Formula  System  Method  qB(reacting B, TS) [e]  qB(reacting Cl, TS) [e]  qB(reacting N, TS) [e]  qB(reacting H, TS) [e]
α-cristobalite SiO2(101) with 4.9 single silanols per nm²  reaction O-BCl2* + NH3 → O-BCl(NH2)* + HCl (co-reactant's ligand exchange; following O-H* + BCl3 → O-BCl2* + HCl; the grafted B is bonded to one O of the surface), 1.63 nm² cell  r2SCAN+rVV10  2.31  -0.74  -1.41  0.51